{"compound": "N-doped Si3Ge (P-4m2, 3.12% of Ge sites substituted, 3.8×10²⁰ cm⁻³)", "system": "long-range-ordered alloy, q = 0 dopant with periodic images, r2SCAN lattice of the undoped host, site point group m, no SOC", "method": "LAK on r2SCAN geometries", "remark": "not checked against measurements; another form is close in energy, and other methods may prefer it", "change in VBM energy due to doping, with the host atom cores as reference [eV]": -0.014, "retained spectral weight at the valence band maximum (VBM) [%]": 94, "N contribution to the valence band maximum [%]": 0.9, "difference in valence band edge energy between spin channels (minority minus majority) [eV]": -0.007}
{"compound": "rutile GeO2:H (P42/mnm) with H_O on 1.04% of O sites, 7.5×10²⁰ cm⁻³", "system": "periodically repeated neutral dopants, lattice constants fixed at the undoped r2SCAN values, no SOC", "method": "LAK on r2SCAN geometries", "remark": "not checked against measurements", "change in VBM energy due to doping, with the host atom cores as reference [eV]": -0.029, "retained spectral weight at the valence band maximum (VBM) [%]": 96, "H contribution to the valence band maximum [%]": 0.0, "energy shift of the bottom of the conduction band on doping, with the cores of the host atoms lined up [eV]": 0.093, "unfolded spectral weight of the conduction band minimum [%]": 98, "proportion of the CBM wavefunction residing on H [%]": 0.7}
{"compound": "Zn2SnO4 (P4122) with Hf at 1.5×10²¹ cm⁻³ on 6.25% of Zn sites", "system": "ordered array of neutral impurities, 6 nearest-neighbor O, pure host's r2SCAN lattice, local symmetry 2, spin-orbit coupling neglected", "method": "LAK on r2SCAN geometries", "remark": "not checked against measurements; another form is close in energy, and other methods may prefer it", "change in VBM energy due to doping, with the host atom cores as reference [eV]": -0.097, "retained spectral weight at the valence band maximum (VBM) [%]": 84, "Hf contribution to the valence band maximum [%]": 0.2, "energy shift of the bottom of the conduction band on doping, with the cores of the host atoms lined up [eV]": -0.088, "unfolded spectral weight of the conduction band minimum [%]": 99, "proportion of the CBM wavefunction residing on Hf [%]": 1.2}
{"compound": "Sn-substituted cubic BN (F-43m) ([Sn] = 2.7×10²¹ cm⁻³, 3.12% of B sites)", "system": "periodically repeated neutral dopants, lattice constants fixed at the undoped r2SCAN values, no SOC", "method": "HSE06 on r2SCAN geometries", "remark": "not checked against measurements", "change in VBM energy due to doping, with the host atom cores as reference [eV]": -0.022, "retained spectral weight at the valence band maximum (VBM) [%]": 92, "Sn contribution to the valence band maximum [%]": 2.6, "energy shift of the bottom of the conduction band on doping, with the cores of the host atoms lined up [eV]": -0.300, "unfolded spectral weight of the conduction band minimum [%]": 96, "proportion of the CBM wavefunction residing on Sn [%]": 13}
{"compound": "InP:As (F-43m, [As] = 1.2×10²¹ cm⁻³, 6.25% of the P sublattice)", "system": "periodically repeated neutral impurity, at the pure host's r2SCAN+rVV10 lattice constants, SOC not included", "method": "LAK on r2SCAN geometries", "remark": "not checked against measurements", "change in VBM energy due to doping, with the host atom cores as reference [eV]": 0.035, "retained spectral weight at the valence band maximum (VBM) [%]": 99, "As contribution to the valence band maximum [%]": 6.0, "energy shift of the bottom of the conduction band on doping, with the cores of the host atoms lined up [eV]": 0.003, "unfolded spectral weight of the conduction band minimum [%]": 100, "proportion of the CBM wavefunction residing on As [%]": 2.7}
{"compound": "F-43m CdTe host with lithium incorporated at 6.25% of the cadmium lattice positions (9.0×10²⁰ cm⁻³)", "system": "periodically repeated neutral impurity, at the pure host's r2SCAN+rVV10 lattice constants, SOC not included", "method": "r2SCAN", "remark": "not checked against measurements", "change in VBM energy due to doping, with the host atom cores as reference [eV]": 0.039, "retained spectral weight at the valence band maximum (VBM) [%]": 98, "Li contribution to the valence band maximum [%]": 0.4, "energy shift of the bottom of the conduction band on doping, with the cores of the host atoms lined up [eV]": 0.181, "unfolded spectral weight of the conduction band minimum [%]": 96, "proportion of the CBM wavefunction residing on Li [%]": 0.7}
{"compound": "Ge-substituted InAlP2 (P-4m2, 12.5% of the In sublattice, dopant concentration 1.4×10²¹ cm⁻³)", "system": "ordered alloy, periodic dopants in charge state q = 0, undoped lattice parameters from r2SCAN, w/o SOC", "method": "LAK on r2SCAN geometries", "remark": "not checked against measurements", "change in VBM energy due to doping, with the host atom cores as reference [eV]": -0.052, "retained spectral weight at the valence band maximum (VBM) [%]": 96, "Ge contribution to the valence band maximum [%]": 0.7, "difference in valence band edge energy between spin channels (minority minus majority) [eV]": 0.029, "energy shift of the bottom of the conduction band on doping, with the cores of the host atoms lined up [eV]": -0.103, "unfolded spectral weight of the conduction band minimum [%]": 96}
{"compound": "cubic ZnS (F-43m) with Ga on 3.12% of the Zn sites (8.0×10²⁰ cm⁻³)", "system": "periodic array of neutral dopants, at the undoped r2SCAN lattice, no spin-orbit coupling", "method": "TASK on r2SCAN geometries", "remark": "not checked against measurements", "change in VBM energy due to doping, with the host atom cores as reference [eV]": -0.015, "retained spectral weight at the valence band maximum (VBM) [%]": 99, "Ga contribution to the valence band maximum [%]": 0.2, "difference in valence band edge energy between spin channels (minority minus majority) [eV]": 0.015}
{"compound": "cubic ZnS (F-43m) with Cl on 3.12% of the S sites (8.0×10²⁰ cm⁻³)", "system": "periodic array of neutral dopants, at the undoped r2SCAN lattice, no spin-orbit coupling", "method": "TASK on r2SCAN geometries", "remark": "not checked against measurements", "change in VBM energy due to doping, with the host atom cores as reference [eV]": -0.065, "retained spectral weight at the valence band maximum (VBM) [%]": 97, "Cl contribution to the valence band maximum [%]": 0.6, "energy shift of the bottom of the conduction band on doping, with the cores of the host atoms lined up [eV]": -0.125, "unfolded spectral weight of the conduction band minimum [%]": 98, "proportion of the CBM wavefunction residing on Cl [%]": 1.7}
{"compound": "WS2 (2H polytype, P63/mmc) containing 7.7×10²⁰ Tc atoms per cm³ on 4.17% of its W lattice sites", "system": "bulk, neutral dopants in a periodic supercell, pristine r2SCAN+rVV10 lattice constants, C2v site symmetry, SOC neglected", "method": "r2SCAN on r2SCAN+rVV10 geometries", "remark": "not checked against measurements; another form is close in energy, and other methods may prefer it", "change in VBM energy due to doping, with the host atom cores as reference [eV]": -0.049, "retained spectral weight at the valence band maximum (VBM) [%]": 93, "Tc contribution to the valence band maximum [%]": 5.3, "difference in valence band edge energy between spin channels (minority minus majority) [eV]": 0.048}
{"compound": "Si-substituted GaAlAs2 (P-4m2, 12.5% of the Ga sublattice, dopant concentration 1.4×10²¹ cm⁻³)", "system": "ordered alloy, periodic dopants in charge state q = 0, undoped lattice parameters from r2SCAN, w/o SOC", "method": "LAK on r2SCAN geometries", "remark": "not checked against measurements", "change in VBM energy due to doping, with the host atom cores as reference [eV]": -0.094, "retained spectral weight at the valence band maximum (VBM) [%]": 97, "Si contribution to the valence band maximum [%]": 0.7, "energy shift of the bottom of the conduction band on doping, with the cores of the host atoms lined up [eV]": -0.204, "unfolded spectral weight of the conduction band minimum [%]": 95, "proportion of the CBM wavefunction residing on Si [%]": 7.8}
{"compound": "anatase TiO2 (I41/amd) with Cl/(Cl+O) = 1.56% (9.1×10²⁰ cm⁻³)", "system": "q = 0 dopants in a periodic supercell, undoped-host r2SCAN lattice parameters, site symmetry Cs, scalar-relativistic", "method": "r2SCAN", "remark": "not checked against measurements; another form is close in energy, and other methods may prefer it", "change in VBM energy due to doping, with the host atom cores as reference [eV]": -0.051, "retained spectral weight at the valence band maximum (VBM) [%]": 91, "Cl contribution to the valence band maximum [%]": 0.8, "energy shift of the bottom of the conduction band on doping, with the cores of the host atoms lined up [eV]": 0.054, "unfolded spectral weight of the conduction band minimum [%]": 94, "proportion of the CBM wavefunction residing on Cl [%]": 0.1}
{"compound": "Be-substituted GaAlAs2 (P-4m2, 12.5% of the Al sublattice, dopant concentration 1.4×10²¹ cm⁻³)", "system": "ordered alloy, periodic dopants in charge state q = 0, undoped lattice parameters from r2SCAN, w/o SOC", "method": "r2SCAN", "remark": "not checked against measurements", "change in VBM energy due to doping, with the host atom cores as reference [eV]": 0.128, "retained spectral weight at the valence band maximum (VBM) [%]": 99, "Be contribution to the valence band maximum [%]": 1.3, "energy shift of the bottom of the conduction band on doping, with the cores of the host atoms lined up [eV]": 0.070, "unfolded spectral weight of the conduction band minimum [%]": 100, "proportion of the CBM wavefunction residing on Be [%]": 0.7}
{"compound": "Tl-doped 3C-SiC (F-43m) with 3.12% of the C sites substituted (1.5×10²¹ cm⁻³)", "system": "periodically repeated neutral dopants, lattice constants fixed at the undoped r2SCAN values, no SOC", "method": "LAK on r2SCAN geometries", "remark": "not checked against measurements", "change in VBM energy due to doping, with the host atom cores as reference [eV]": -0.274, "retained spectral weight at the valence band maximum (VBM) [%]": 80, "Tl contribution to the valence band maximum [%]": 1.6, "difference in valence band edge energy between spin channels (minority minus majority) [eV]": 0.029}
{"compound": "wurtzite CdSe (P63mc) with an Cl-for-Se substitution level of 2.78%, 4.9×10²⁰ per cm³", "system": "periodically repeated neutral impurity, at the pure host's r2SCAN+rVV10 lattice constants, SOC not included", "method": "TASK on r2SCAN geometries", "remark": "not checked against measurements", "change in VBM energy due to doping, with the host atom cores as reference [eV]": -0.034, "retained spectral weight at the valence band maximum (VBM) [%]": 94, "Cl contribution to the valence band maximum [%]": 0.2, "energy shift of the bottom of the conduction band on doping, with the cores of the host atoms lined up [eV]": -0.082, "unfolded spectral weight of the conduction band minimum [%]": 99, "proportion of the CBM wavefunction residing on Cl [%]": 0.8}
{"compound": "cubic ZnS (F-43m) with Cl on 1.56% of the S sites (4.0×10²⁰ cm⁻³)", "system": "periodic array of neutral dopants, at the undoped r2SCAN lattice, no spin-orbit coupling", "method": "TASK on r2SCAN geometries", "remark": "not checked against measurements", "change in VBM energy due to doping, with the host atom cores as reference [eV]": -0.023, "retained spectral weight at the valence band maximum (VBM) [%]": 97, "Cl contribution to the valence band maximum [%]": 0.2, "energy shift of the bottom of the conduction band on doping, with the cores of the host atoms lined up [eV]": -0.074, "unfolded spectral weight of the conduction band minimum [%]": 98, "proportion of the CBM wavefunction residing on Cl [%]": 1.1}
{"compound": "R3m InGaZnO4 with S substituted for 1.56% of the O atoms (7.7×10²⁰ cm⁻³)", "system": "layered host with Ga and Zn in separate planes, neutral periodic dopants, site surrounded by 1 Ga and 3 Zn, undoped r2SCAN lattice kept, Wyckoff site symmetry 3m, no SOC", "method": "r2SCAN", "remark": "not checked against measurements; another form is close in energy, and other methods may prefer it", "change in VBM energy due to doping, with the host atom cores as reference [eV]": 0.205, "retained spectral weight at the valence band maximum (VBM) [%]": 50, "S contribution to the valence band maximum [%]": 21, "energy shift of the bottom of the conduction band on doping, with the cores of the host atoms lined up [eV]": 0.052, "unfolded spectral weight of the conduction band minimum [%]": 99, "proportion of the CBM wavefunction residing on S [%]": 0.7}
{"compound": "InAlP2 (P-4m2) with Zn on 3.12% of the In sites (3.4×10²⁰ cm⁻³)", "system": "ordered alloy, periodic array of neutral dopants, at the undoped r2SCAN lattice, no spin-orbit coupling", "method": "TASK on r2SCAN geometries", "remark": "not checked against measurements", "change in VBM energy due to doping, with the host atom cores as reference [eV]": 0.053, "retained spectral weight at the valence band maximum (VBM) [%]": 95, "Zn contribution to the valence band maximum [%]": 1.9, "energy shift of the bottom of the conduction band on doping, with the cores of the host atoms lined up [eV]": 0.035, "unfolded spectral weight of the conduction band minimum [%]": 100, "proportion of the CBM wavefunction residing on Zn [%]": 0.5}
{"compound": "P-doped InGaZnO4 (R3m, 11.1% of Ga sites substituted, 1.4×10²¹ cm⁻³)", "system": "gallium and zinc occupying different crystal layers, neutral dopant superlattice, r2SCAN cell parameters of the undoped host, site symmetry m (Cs), SOC excluded", "method": "TASK on r2SCAN geometries", "remark": "not checked against measurements; another form is close in energy, and other methods may prefer it", "change in VBM energy due to doping, with the host atom cores as reference [eV]": -0.119, "retained spectral weight at the valence band maximum (VBM) [%]": 94, "P contribution to the valence band maximum [%]": 0.1, "energy shift of the bottom of the conduction band on doping, with the cores of the host atoms lined up [eV]": -0.269, "unfolded spectral weight of the conduction band minimum [%]": 96, "proportion of the CBM wavefunction residing on P [%]": 2.2}
{"compound": "GaN (space group P63mc) with 1.39% As occupancy of the N sites (6.1×10²⁰ As atoms per cm³)", "system": "periodically repeated neutral dopants, lattice constants fixed at the undoped r2SCAN values, no SOC", "method": "TASK on r2SCAN geometries", "remark": "not checked against measurements", "change in VBM energy due to doping, with the host atom cores as reference [eV]": 0.057, "retained spectral weight at the valence band maximum (VBM) [%]": 94, "As contribution to the valence band maximum [%]": 9.0, "energy shift of the bottom of the conduction band on doping, with the cores of the host atoms lined up [eV]": 0.034, "unfolded spectral weight of the conduction band minimum [%]": 98, "proportion of the CBM wavefunction residing on As [%]": 0.4}
{"compound": "MgZnO2 (Pmc21) with Cl on 1.56% of the O sites (6.6×10²⁰ cm⁻³)", "system": "ordered alloy, periodic array of neutral dopants, site beside 2 Mg and 2 Zn, at the undoped r2SCAN lattice, site symmetry m, no spin-orbit coupling", "method": "LAK on r2SCAN geometries", "remark": "not checked against measurements; another form is close in energy, and other methods may prefer it", "change in VBM energy due to doping, with the host atom cores as reference [eV]": -0.023, "retained spectral weight at the valence band maximum (VBM) [%]": 96, "Cl contribution to the valence band maximum [%]": 0.1, "energy shift of the bottom of the conduction band on doping, with the cores of the host atoms lined up [eV]": 0.011, "unfolded spectral weight of the conduction band minimum [%]": 99, "proportion of the CBM wavefunction residing on Cl [%]": 0.7}
{"compound": "ZnSe:N (F-43m, [N] = 1.4×10²¹ cm⁻³, 6.25% of the Se sublattice)", "system": "periodically repeated neutral dopants, lattice constants fixed at the undoped r2SCAN values, no SOC", "method": "TASK on r2SCAN geometries", "remark": "not checked against measurements", "change in VBM energy due to doping, with the host atom cores as reference [eV]": 0.033, "retained spectral weight at the valence band maximum (VBM) [%]": 92, "N contribution to the valence band maximum [%]": 5.7, "energy shift of the bottom of the conduction band on doping, with the cores of the host atoms lined up [eV]": -0.278, "unfolded spectral weight of the conduction band minimum [%]": 91, "proportion of the CBM wavefunction residing on N [%]": 5.2}
{"compound": "Zn2SnO4 (P4122) with Mo at 1.5×10²¹ cm⁻³ on 12.5% of Sn sites", "system": "periodically repeated neutral dopants, lattice constants fixed at the undoped r2SCAN values, no SOC", "method": "TASK on r2SCAN geometries", "remark": "not checked against measurements", "change in VBM energy due to doping, with the host atom cores as reference [eV]": -0.014, "retained spectral weight at the valence band maximum (VBM) [%]": 97, "Mo contribution to the valence band maximum [%]": 0.3, "difference in valence band edge energy between spin channels (minority minus majority) [eV]": 0.009, "energy shift of the bottom of the conduction band on doping, with the cores of the host atoms lined up [eV]": 0.166, "unfolded spectral weight of the conduction band minimum [%]": 91}
{"compound": "HfS2 (P-3m1) with Cl on 5.56% of the S sites (1.7×10²¹ cm⁻³)", "system": "bulk layered crystal, periodic array of neutral dopants, at the undoped r2SCAN+rVV10 lattice, no spin-orbit coupling", "method": "TASK on r2SCAN+rVV10 geometries", "remark": "not checked against measurements", "change in VBM energy due to doping, with the host atom cores as reference [eV]": -0.144, "retained spectral weight at the valence band maximum (VBM) [%]": 90, "Cl contribution to the valence band maximum [%]": 1.2, "energy shift of the bottom of the conduction band on doping, with the cores of the host atoms lined up [eV]": -0.040, "unfolded spectral weight of the conduction band minimum [%]": 97, "proportion of the CBM wavefunction residing on Cl [%]": 0.5}